compound & space group & theory & electronic density of states near the Fermi level (within about 0.4 eV) [states/eV per atom] & spin polarization near the Fermi level [%] & highest spin moment of any atom [μ_B] \\
\hline
FeCo$_{3}$B$_{4}$ & Cmc2$_{1}$, No. 36 & OFR2 & 0.650 & -32.08 & 0.688 \\